gas-phase reaction e + SO2F → SO2 + F⁺ + 2e by r²SCAN-D4//ωB97X-D3(BJ) (remark: not checked against measurements) → thermochemical threshold energy at 0 K 19.69 eV